A Cl dopant on a C site in 3C-SiC (F-43m) (M_tot = 1 μ_B at q = +2, M_tot = 0 μ_B at q = +1) was studied in HISS (remark: such barriers missed their lab check, and real ones can be far lower), where its classical capture barrier from the configuration-coordinate curves (electron capture at charge +2) equals 0.29 eV and its Marcus capture barrier (electron capture at charge +2) equals 0.27 eV.
Within DD-r2SCAN, a pair made of a Ge substitutional and a N substitutional in Si (M_tot = 1 μ_B at q = 0, M_tot = 0 μ_B at q = -1) (remark: from an extrapolated curve; such barriers missed their lab check, and real ones can be far lower) is found to have a classical capture barrier from the configuration-coordinate curves (hole capture at charge -1) of 0.29 eV.